MgMnSe2 (space group P-4m2, No. 115) / HSE06 / magnetic moment: 1.25 μB per atom
NiAl2 (space group Immm, No. 71) / TM / density of states within about 0.2 eV of the Fermi level: 0.275 states/eV per atom / mean Fermi velocity: 7.347 10⁵ m/s
Hf4Zr2C3N3 (space group Pmm2, No. 25), neutral N vacancy (site 2 of 3), simulation box of 24 atoms / LDA / density of states within about 0.4 eV of the Fermi level: 0.263 states/eV per atom
Cd2CoAs2O8 (space group P-1) / r2SCAN / magnetic moment: 0.23 μB per atom
Mo5S6Se4 (space group Cm, No. 8), two-dimensional crystal, layer count 1 / PET-MAD-S 1.6+D3(BJ) (machine-learned potential) / formation energy: -0.86 eV per atom
BaSr3Cd4Sb4Br4 (space group Pm, No. 6) / PET-MAD-S 1.6 (machine-learned potential) / volume: 33.1 Å³ per atom
NbRh5, (100) film, about 8 Å thick, with Ta for the outermost Nb / LDA / density of states within about 0.2 eV of the Fermi level: 1.361 states/eV per atom
Cs2NiP2S6 (space group P21/c, No. 14), neutral S-on-P antisite defect, simulation box of 44 atoms / r2SCAN (remark: doubtful) / calculated widest gap near the Fermi level: 0.757 eV